{"compound": "CdCl2-type CoCl2", "space_group": "R-3m", "system": "2D slab, layer count 3", "method": "DFT-LDA", "magnetization M [μ_B/atom]": 1.00}
{"compound": "tetragonal NpAsS", "space_group": "P4/nmm", "method": "MS1", "magnetization M [μ_B/atom]": 1.24}
{"compound": "HfTiNbMn3", "space_group": "I4/mmm", "method": "r²SCAN", "remark": "doubtful", "magnetization M [μ_B/atom]": 0.33}
{"compound": "tetragonal PuIn(110) slab", "space_group": "P4/mmm", "system": "13.2 Å slab", "method": "DFT-LDA", "magnetization M [μ_B/atom]": 2.77}
{"compound": "orthorhombic Fe3N2", "space_group": "Pnma", "method": "HISS", "magnetization M [μ_B/atom]": 1.97}
{"compound": "Ba2PrSbO6", "space_group": "R-3", "system": "(10-10) surface, 3.5 Å film", "method": "SCAN+rVV10", "magnetization M [μ_B/atom]": 0.20}
{"compound": "Cu2MoCl6", "space_group": "R-3", "system": "sheet, 1 layer", "method": "r2SCAN+D3(BJ)", "magnetization M [μ_B/atom]": 0.22}
{"compound": "trigonal AgMnSe2(10-10) slab", "space_group": "P-3m1", "system": "13.0 Å slab", "method": "HSE", "magnetization M [μ_B/atom]": 1.00}